Computed values

unpassivated clean GaP(110) surface, neutral Se atom on P's site, lateral cell area of 1.25 nm² / rev-vdW-DF2//r²SCAN+rVV10 (remark: r2SCAN+rVV10 missed its lab check; may include the trapping of the dopant's carrier) / surface segregation energy referenced to layer 6, negative if favored: -0.99 eV / total-energy difference E_2nd layer − E_6th layer: -0.34 eV / 6th-to-3rd-layer segregation energy, negative when segregation is favoured: -0.33 eV / segregation energy to the 4th atomic layer from the 6th (negative = energetically favored): -0.22 eV
clean InP(110), neutral S atom on P's site, 1.47 nm² cell / HSE06-D3(BJ)//r²SCAN+rVV10 (remark: r2SCAN+rVV10 missed its lab check; its electronic state is in doubt; may include the trapping of the dopant's carrier) / surface segregation energy referenced to layer 6, negative if favored: -1.11 eV / total-energy difference E_2nd layer − E_6th layer: -0.54 eV / 6th-to-3rd-layer segregation energy, negative when segregation is favoured: -0.27 eV / segregation energy to the 4th atomic layer from the 6th (negative = energetically favored): -0.18 eV
unpassivated clean GaP(110) surface, neutral O atom on P's site, lateral cell area of 1.25 nm² / r²SCAN+rVV10 (remark: this method missed its lab check) / surface segregation energy referenced to layer 6, negative if favored: -1.20 eV / total-energy difference E_2nd layer − E_6th layer: -0.35 eV